Simulation summary

r2SCAN+rVV10 run on PdCoO2 (0001) [R-3m] on top of V2O5 (001) [P2_1/m] finished: shortest distance across = 1.93 Å, interface dipole = -2.46 eV